{"compound": "perovskite SrTiO3:Hf (1 Hf_Ti per 4 f.u.)", "system": "(111) film at -2% biaxial strain, space group P1, pseudocubic axes a ≤ b ≤ c, single domain at 0 K and fixed strain", "method": "DFT-LDA", "remark": "the same calculation in r2SCAN+rVV10 missed its lab check; for one orientation of the dopants; the cell is polar, so this may be a frozen ferroelectric's response; omits the quantum motion that keeps real SrTiO3 non-polar", "static relative permittivity εr (lowest principal value)": 93.5, "intermediate principal static dielectric constant": 134, "largest principal static dielectric constant": 212}
{"compound": "gas-phase dissociative ionization e⁻ + ZrCl3(Me-amd) → ZrCl3 + Me-amd⁺ (rearranged) + 2 e⁻", "system": "Me-amd: N,N'-dimethylacetamidinato", "method": "ωB97M-V//ωB97X-D3(BJ)", "remark": "not checked against measurements", "thermodynamic threshold energy at 0 K [eV]": 12.91}
{"compound": "the gas-phase ligand exchange BCl3 + Zn(C2H5)2 → BCl2CH2CH3 + Zn(C2H5)Cl", "method": "ωB97M-V//ωB97X-D3(BJ)", "remark": "not checked against measurements", "H(products) − H(reactants) at 298 K [kJ mol⁻¹]": -114.2, "ΔG_rxn (100 °C, 1 bar) [kJ mol⁻¹]": -116.2, "ΔG_rxn (200 °C, 1 bar) [kJ mol⁻¹]": -116.8, "ΔG_rxn (300 °C, 1 bar) [kJ mol⁻¹]": -117.3, "ΔG_rxn (400 °C, 1 bar) [kJ mol⁻¹]": -117.8}
{"compound": "gaseous AgCl(PMe3)⁺", "system": "doublet, cation of: chloro(trimethylphosphine)silver", "method": "ωB97X-D3(BJ)", "silver–chlorine distance [Å]": 2.312, "silver–phosphorus distance [Å]": 2.401, "Cl–Ag–P angle [°]": 87}
{"compound": "OH-covered a-InGaZnO4 with 6.9 OH nm⁻²", "system": "reaction O-ZrCl3* + H2O → O-ZrCl2(OH)* + HCl (co-reactant's ligand exchange; following O-H* + ZrCl4 → O-ZrCl3* + HCl; the grafted Zr is bonded to one O and one OH of the surface), 1.16 nm² slab cell", "method": "transition-state theory on r²SCAN+rVV10", "remark": "this method missed its lab check on barriers; a higher saddle may lie on the way; one patch of a glass that a learned potential made; other bonds change too; the products lie above the transition state; the reference surface relaxed to a lower form", "log10 of the reaction rate per free site in s⁻¹ from the gas at 1 Torr and 200 °C": 1.1, "log10 of the reaction rate per free site in s⁻¹ from the gas at 1 Torr and 300 °C": 1.5, "log10 of the reaction rate per free site in s⁻¹ from the gas at 1 Torr and 400 °C": 1.8, "log10 of the surface reaction rate constant in s⁻¹, starting from the adsorbed state, at 100 °C": -0.6, "log10 of the surface reaction rate constant in s⁻¹, starting from the adsorbed state, at 200 °C": 2.4, "log10 of the surface reaction rate constant in s⁻¹, starting from the adsorbed state, at 300 °C": 4.3}
{"compound": "C", "space_group": "Fd-3m", "system": "O on C's site, charge +1, spin 1/2, about C3v symmetry, nucleus: O with 3 C at 1.53 Å, part of the defect, 2.11 Å from the atom with the most spin", "method": "HSE06 hybrid DFT", "¹⁷O hyperfine coupling (Axx + Ayy + Azz)/3 [MHz]": -190, "anisotropic ¹⁷O hyperfine coupling constant b (A∥ = a + 2b) [MHz]": -11.0, "¹⁷O nuclear quadrupole coupling e²Qq/h [MHz]": 13.0, "asymmetry parameter of the electric-field-gradient (EFG) tensor": 0.00, "integrated spin magnetization in the atom's Voronoi volume [electrons]": 0.084, "s-orbital spin population in the atom's PAW sphere [electrons]": 0.019}
{"compound": "ordered Hf0.5Zr0.5O2", "space_group": "Pc", "system": "substitutional carbon impurity at the oxygen site (CO), polar orthorhombic phase, Hf and Zr in alternate (001) planes, charge +3, spin 1/2, on the O site with 2 Hf and 2 Zr at a mean 2.19 Å, about C1 symmetry, nucleus: Zr with 6 O at 2.06 to 2.19 Å and 1 C at 2.32 Å, 2.32 Å from the atom with the most spin", "method": "PBEsol on HSE06 geometries", "CQ(⁹¹Zr) [MHz]": 17.6, "integrated spin magnetization in the atom's Voronoi volume [electrons]": 0.085}
{"compound": "reaction Ru(cymene)(chd)* → Ru(cyclo[C(C(CH3)2)CHCHC(CH3)CHCH])(chd)* + H* on Ru(0001) precovered with 0.6 cymene per nm²", "system": "1.59 nm² cell, chd: 1,3-cyclohexadiene, cymene: p-cymene", "method": "rev-vdW-DF2", "TS C···H distance (bond cleavage) [Å]": 1.47, "magnitude of the imaginary vibrational wavenumber at the saddle point, slab kept rigid [cm-1]": 832, "net adsorbate charge at the transition state from Bader analysis [e]": -0.36, "zero-point energy contribution to the forward activation barrier [eV]": -0.13}
{"compound": "gas-phase reaction GaCl2(NCO) → GaCl2 + NCO", "method": "a collision-limit estimate on CCSD(T)//PBE0-D3(BJ)", "remark": "not checked against measurements", "upper bound on log10(k∞/s⁻¹) at 200 °C": -26.6, "upper bound on log10(k∞/s⁻¹) at 300 °C": -18.7, "upper bound on log10(k∞/s⁻¹) at 400 °C": -13.2}
{"compound": "pair of bare Ru(0001) and, as its reference, amorphous SiO2 with 4.1 OH/nm²", "system": "initial uptake of bis(ethylcyclopentadienyl)ruthenium after the inhibitor hexamethyldisilazane (100 Pa; a layer with a one-molecule gap in each cell wherever it stays), at 10 Pa precursor", "method": "transition-state theory on optB88-vdW//r²SCAN+rVV10 (no better than guessing on published processes)", "remark": "r2SCAN+rVV10 missed its lab check on sticking probabilities; first steps on ideal surfaces, not a film's selectivity; one patch of a glass that a learned potential made; the reference surface relaxed to a lower form; the slab has a lower form; this approach missed its lab check on selectivity; uptake on Ru(0001) may be too high; uptake on SiO2 may be too high", "log10 of the ratio of the uptake rate on Ru(0001) to that on SiO2 at 150 °C": 22.9, "log10 of the ratio of the uptake rate on Ru(0001) to that on SiO2 at 250 °C": 19.8}
{"compound": "bare TiN(100)", "system": "tetrakis(dimethylamido)hafnium adsorbed on a full inhibitor layer of ethanol (bound by EtOH → C2H5O* + ½ H2; 6.7 per nm²), 1.78 nm² cell", "method": "r²SCAN+rVV10", "interatomic distance of the closest molecule–inhibitor hydrogen–hydrogen pair [Å]": 2.11, "height of the precursor Hf atom above the topmost heavy atom of the undisturbed layer [Å]": 4.2, "sum of the Bader net atomic charges over the adsorbed molecule [e]": 0.01}
{"compound": "H segregant at the Σ11 (113)[1-10] STGB in fcc Al", "system": "solute coverage of one atom per 0.93 nm²", "method": "DFT (PBEsol)", "remark": "only its sign in r2SCAN was checked against measurements", "Δ(2γ_int) per solute atom in the Rice-Wang model, solute in the as-cleaved position (negative = embrittling) [eV]": -0.40}
{"compound": "amorphous SiBCN with 8% H (modelled as Si28B24N54C8H10)", "system": "one CH4 molecule, at one cell's bottleneck, in a ring of 7 Si, 2 B and 9 N atoms, centred 1.58 Å from the nearest atom of the undisturbed glass, closest contact H to H 1.57 Å", "method": "r²SCAN on r²SCAN+rVV10 geometries", "remark": "not checked against measurements; the glass is a bond-switching model; for the intact gas, which may also react with the glass", "permeation activation energy EP (maximum along the most favorable pathway through the glass, measured from the free gas) [eV]": 1.06, "Ea for diffusion (highest transition state on the easiest route through the glass vs. the most stable site) [eV]": 1.16}
{"compound": "Ir(acac)3 adsorbed on hydroxylated α-Al2O3(0001), with 15.3 bridging OH per nm²", "system": "coverage 0.73 per nm², intact", "method": "rev-vdW-DF2//r²SCAN+rVV10", "remark": "not checked against measurements", "energy of adsorption, negative when adsorption is favorable [eV]": -0.75}
{"compound": "amorphous In2O3", "system": "O atom (bonded to 4 In; 2.54 Å from the defect) at interstitial H (charge -1; as H on metal; nearest metals In at 1.9 Å, In at 1.9 Å, In at 2.7 Å, In at 2.7 Å and In at 3.4 Å)", "method": "r2SCAN meta-GGA", "remark": "not checked against measurements; a learned potential made the glass; usually not the lowest form at this charge; includes a lasting rearrangement of the glass; without the cell's charged background, about 0.2 eV higher per unit of positive charge; with the core hole its sign may differ", "initial-state O 1s core-level binding energy shift relative to the O average in the defect-free film [eV]": 0.08, "change in the atom's initial-state O 1s binding energy on introducing the defect [eV]": -0.14}
{"compound": "β-Ga2O3", "space_group": "C2/m", "system": "interstitial N, net spin 1 μB at charge +4 and 0 μB at charge +3", "method": "HSE06 + one-dimensional multiphonon theory", "remark": "the same atoms are lower as another defect; other routes probably dominate; such values missed their lab check badly, and real capture can be far faster", "electron capture cross section by direct multiphonon emission at 300 K for the defect in charge state +4 [cm²]": 3.2e-18, "electron capture cross section by direct multiphonon emission at 150 K for the defect in charge state +4 [cm²]": 4.2e-19, "electron capture cross section by direct multiphonon emission at 450 K for the defect in charge state +4 [cm²]": 2.4e-17, "direct multiphonon rate coefficient for electron capture at T = 300 K into the defect with initial charge q = +4 [cm³/s]": 7.2e-11, "activation energy of the electron capture cross-section near 300 K, charge state +4 [eV]": 0.12}
{"compound": "the reaction NH3* + I* → NH2* + HI* on Al-terminated Al3Ti(110)", "method": "harmonic transition-state theory on rev-vdW-DF2", "remark": "this method missed its lab check on barriers; a lower minimum lies just before the saddle", "log10 of the forward rate constant in s⁻¹ at 200 °C, per site at unit coverages": -1.8, "log10 of the forward rate constant in s⁻¹ at 300 °C, per site at unit coverages": 0.5, "log10 of the forward rate constant in s⁻¹ at 400 °C, per site at unit coverages": 2.2}
{"compound": "the aqueous cleavage of the Ge-O bond of GeH2(SiH3)-OH (a cluster model of SiGe) by acid hydrolysis with H3O⁺", "system": "3 further explicit waters, etchant at 1 mol/L, associative path", "method": "r²SCAN-D4/SMD//B3LYP-D4", "remark": "this method missed its lab check", "ΔG‡(25 °C, largest rise from reactants or any earlier minimum) [kJ mol⁻¹]": 31.7, "decadic logarithm of the Eyring–Polanyi rate per bond in s⁻¹ at 25 °C with etchant at 1 mol dm⁻³": 7.2}
{"compound": "α-quartz SiO2(0001) surface with 9.7 F atoms/nm²", "system": "etch step (*O)2SiF2 + CF2(g) → (*O)SiF2-CF2-*O (CF2 inserting into the Si-O back bond), periodic slab with a lateral area of 1.44 nm²", "method": "HSE06-D3(BJ)//r²SCAN+rVV10 with a CCSD(T) cluster correction", "remark": "not checked against measurements", "binding energy of the reactant to the surface (negative if bound) [eV]": -0.18, "energy change on forming the product from the separated reactants [eV]": -0.24}
{"compound": "hydrogen interstitial (H_i) in a-In-Ga-Zn-O with In:Ga:Zn = 3:1:1", "system": "two H–In bonds (1.96 Å, 2.03 Å), first O neighbour of H at 2.72 Å, defect in the -1 charge state", "method": "r2SCAN meta-GGA", "remark": "a learned potential made the glass; this method's wavenumbers just missed their lab check", "frequency of the highest harmonic H mode [cm-1]": 1271, "Bader charge of H [e]": -0.49}
{"compound": "uncovered monoclinic HfO2 (-111)", "system": "etch step *HfCl + HCl(g) → *HfCl-Cl + H (on 1 O) (HCl splitting its H-Cl bond; once the site has reacted with 1 HCl), lateral cell area of 1.31 nm²", "method": "r²SCAN+rVV10", "remark": "the saddle covers only a later part of the step", "ZPE correction to Ea, referenced to the start of the path [eV]": 0.00, "difference in zero-point vibrational energy between the transition state and the separated reactants [eV]": 0.14}
{"compound": "isolated Sc⁰–Re⁰ atom pair", "system": "collision: head-on, energy: CM frame, electronic state: lowest found", "method": "scalar-relativistic LDA", "remark": "not checked against measurements", "turning-point distance for a collision energy of 300 eV [Å]": 0.836, "turning-point distance for a collision energy of 1000 eV [Å]": 0.619, "turning-point distance for a collision energy of 3000 eV [Å]": 0.4419}
{"compound": "Re(0001) with 1.0 Cl per nm² on its terrace", "system": "etch step *ReCl3 + *Cl → ReCl4(g) (the Re is an adatom, and takes Cl from the terrace), 1.05 nm² cell", "method": "r²SCAN+rVV10", "Bader atomic charge of the reacting chlorine atom in the transition-state structure [e]": -0.53}
{"compound": "aqueous-phase scission of the silicon–germanium bond in SiF3-GeH3 (a molecular model for SiGe) by the HF2⁻ ion", "system": "explicit solvation by 3 further H2O, 1 mol dm⁻³ etchant, by an associative mechanism", "method": "r²SCAN-D4/SMD//B3LYP-D4", "remark": "this method missed its lab check; the change with temperature is unreliable; ωB97M-V's barriers for Ge and SiGe are far above those from measured etch rates", "decadic logarithm of the Eyring–Polanyi rate per bond in s⁻¹ at 80 °C with etchant at 1 mol dm⁻³": 7.5}
{"compound": "fluorinated wurtzite ZnO(0001), with 5.6 bridging F per nm²", "system": "etch step *ZnF2 + HCl(g) → *ZnF2-Cl + H (on 1 F) (HCl splitting its H-Cl bond), periodic slab with a lateral area of 1.08 nm²", "method": "r²SCAN+rVV10", "remark": "not checked against measurements; no saddle was found; the polar slab has an unscreened field", "forward barrier from the starting geometry of the path [eV]": 0.00}
{"compound": "electron-attachment-induced cleavage of vapor-phase CFClBrI into neutral CFClBr and the atomic iodine anion", "method": "r²SCAN-D4//ωB97X-D3(BJ)", "remark": "not checked against measurements", "thermodynamic threshold energy at 0 K [eV]": -1.31}
{"compound": "Br-atom loss on electron ionization of gaseous IrOBr (products: IrO⁺ + Br + 2 e⁻)", "method": "B2GP-PLYP-D3(BJ)//ωB97X-D3(BJ)", "remark": "not checked against measurements", "thermodynamic threshold energy at 0 K [eV]": 13.16}
{"compound": "HfO2:Si (Pca2₁, Si on 6.25% of cation sites)", "system": "coherently strained (111) film, 0% biaxial, disorder represented by one Hf30Si2O64 quasirandom cell, single ferroelectric domain, 1-axis long, 3-axis parallel to the fluorite-referenced polarization", "method": "DFT-LDA", "remark": "not checked against measurements", "elastic stiffness coefficient c44 (Voigt notation) [GPa]": 88, "elastic stiffness coefficient c55 (Voigt notation) [GPa]": 66, "elastic stiffness coefficient c66 (Voigt notation) [GPa]": 111}
{"compound": "perovskite SrTiO3:Ba (1 Ba_Sr per 4 f.u.)", "system": "(111)-oriented film under -2% biaxial strain, space group Pm", "method": "r²SCAN+rVV10", "remark": "not checked against measurements; for one orientation of the dopants", "calculated Eg [eV]": 2.27}
{"compound": "Cl/Si(100) adatom system (clean substrate, p(2×2) asymmetric-dimer model)", "system": "0.85 adsorbates per nm²", "method": "ωB97M-V//r²SCAN+rVV10", "remark": "the same calculation in r2SCAN+rVV10 missed its lab check", "energy of adsorption, negative when adsorption is favorable [eV]": -3.90, "adsorption energy E_ads, with ½ E(Cl2) as the adsorbate reference [eV]": -2.65}
{"compound": "reaction SnCl(OH)2(g) → SnCl(OH)(g) + OH(g)", "method": "CCSD(T)//ωB97X-D3(BJ)", "remark": "not checked against measurements", "dissociation energy at 0 K [eV]": 1.76}
{"compound": "zinc-blende indium phosphide", "system": "substitutional iridium impurity at the indium site (IrIn), spin-polarized, total moment 0 μB at charge state +2 and 1 μB at charge state +1", "method": "r2SCAN meta-GGA", "remark": "such barriers missed their lab check, and real ones can be far lower", "Marcus barrier for electron capture in charge state +2 [eV]": 0.81, "classical activation energy for hole capture at charge +1, from the CC diagram [eV]": 0.00, "Marcus barrier for hole capture in charge state +1 [eV]": 0.00}